formula  system  theory  remark  energy of the transition state relative to the neutral site alone and H2O in the gas [eV]
O vacancy near the interface in HfO2/SiO2/Si(110)  0.5 Å into the amorphous SiO2 from interface 1, the upper (110) face of Si against SiO2, total charge 0, reaction: Si-Si + H2O → Si-OH + H-Si  RPBE  one path at one site in one model; more than one step, with one saddle converged; not checked against measurements  3.48